Computed values

Calculations on the recoil ejection of F from the surface of HF-modified H:Si(100)-(2×1) (0.8 added HF/nm², originally one H per dimer atom) (1.18 nm² slab at 0 K, outermost F launched along the outward normal, 1 bond to substrate Si) with r2SCAN (remark: this method missed its lab check on differences between elements' cohesive energies) yield a single-point removal energy of neutral F with no geometry optimization of 5.96 eV.